revTPSS predicts that LiAgZn2 in Fm-3m has a density of states N(E) averaged over approximately E_F ± 0.2 eV of 0.251 states/eV per atom and a mean Fermi velocity ⟨v_F⟩ of 12.65 10⁵ m/s.
DFT-PBEsol predicts that YLuV2Se8 in I-4 (biaxially strained by +1.5% in the (001) plane) (remark: without LO-TO splitting) has a highest Γ-point phonon frequency of 334 cm⁻¹.
DFT (LDA) predicts that Cd5Se2Te3 in R3m has a formation energy of -0.42 eV per atom.
DFT-HSE06 gives Y2In in P63/mmc a theoretical band gap of 0.00 eV.
r2SCAN+SOC predicts that Ba2Mg3Al in R-3m has a density of states N(E) averaged over approximately E_F ± 0.2 eV of 0.803 states/eV per atom.
r2SCAN+D3(BJ) gives CaZnSe2 in R-3m a formation energy of -1.39 eV per atom.
DFT-r2SCAN gives SrCaIr2Fe2Sn4 in C222 (remark: not the ground state) a lowest ω_opt(Γ) (< 0 if imaginary) of -49.22 cm⁻¹.
r2SCAN+D3(BJ) gives TiF in R-3m (-2% biaxial strain in the (0001) plane) (remark: without LO-TO splitting) a highest Γ-point phonon frequency of 556 cm⁻¹.
DFT-PBEsol predicts that Y2Ni2Al in Immm (on the lattice of Er2Ni2Al) has a density of states N(E) averaged over approximately E_F ± 0.2 eV of 0.730 states/eV per atom.
DFT-r2SCAN predicts that TaCrMn in Imma has a lowest ω_opt(Γ) (< 0 if imaginary) of 145.9 cm⁻¹.
DFT (LDA) gives CsAuSe3 in C2/c a theoretical band gap of 1.02 eV.
PET-OMat-S (machine-learned potential) gives MnAgZnIn in P4mm (-2.25% uniaxial strain along [110], other dimensions held) (remark: doubtful: it relaxed to a cell whose proportions differ from the given one's by over 8%; without LO-TO splitting) a highest Γ-point phonon frequency of 210 cm⁻¹.
DFT-PBEsol gives ZnIn2SnAs4 in I-42m a formation energy of -0.17 eV per atom.
DFT-PBEsol gives LiYSTe in P3m1 a static dielectric constant κ of 12.3.
SevenNet-0 (machine-learned potential) predicts that Ca4AuCu in I422 (+2% biaxial strain in the (001) plane, other dimensions held) (remark: without LO-TO splitting) has a highest Γ-point phonon frequency of 151 cm⁻¹.
DFT-PBEsol gives Cd2ZnTe3 in P3m1 (remark: without LO-TO splitting) a highest Γ-point phonon frequency of 180 cm⁻¹.
DFT-r2SCAN gives CdZnGeSe4 in I-4 (uniaxial strain ε = -2.4% along [100]) a static dielectric constant κ of 10.2.
DFT-PBEsol predicts that D03 Cu3Al (uniaxially strained by +2% along [001], zero transverse strain) has a density of states N(E) averaged over approximately E_F ± 0.2 eV of 0.269 states/eV per atom, a mean Fermi velocity ⟨v_F⟩ of 11.72 10⁵ m/s, a total energy per atom referenced to zero strain of 2.863 meV per atom and a tension-positive uniaxial stress of 3.330 GPa.
SevenNet-0 (machine-learned potential) gives MoNi5 in Cmmm an atomic volume of 11.5 Å3/atom.
DFT-HSE06 gives MnRhTe in F-43m a formation energy of -0.62 eV per atom.
DFT-PBEsol gives Si3GeC6 in Cm (+1.5% biaxial strain in the (100) plane, other dimensions held) a total energy per atom referenced to zero strain of 7.179 meV per atom and a mean in-plane normal stress in the tension-positive convention of 7.392 GPa.
DFT-PBEsol predicts that Li5NCl2 in Immm has a density ρ of 1.646 g/cm3, an average nearest-neighbor distance of 2.055 angstrom, a unit-cell parameter a of 3.768 angstrom, a cell parameter along the b axis of 5.678 angstrom, a c lattice constant of 11.28 angstrom and a mean distance between the chlorine site and the 6 closest atoms of 2.529 angstrom.
DFT (LDA) gives RbLi2BiCl6 in R-3 (remark: doubtful: it includes the strain energy of another functional's geometry) a formation energy of -1.69 eV per atom.
SCAN gives KNO3 in R3m a m_h* (harmonic average over directions) of 3.358 m0.